Calculated properties

| Formula | Space group | Theory | K_0 [GPa] |
|---|---|---|---|
| V2W3CN4 | P3m1 | GGA-PBEsol | 382 |